First-principles data

With r2SCAN+rVV10, we obtain for CoCp2 adsorbed on Si0.5Ge0.5(100), with OH on each dimer's Si and H on its Ge, on alternate sides of the row (non-dissociative adsorption, θ = 0.82 nm⁻²) (remark: one random arrangement of the alloy) a nearest nonbonded approach of adsorbate Co to surface H of 2.65 Å, a maximum adsorption-induced Co–C bond length change of 0.045 Å and a largest Δd(C-C) on adsorption of 0.026 Å.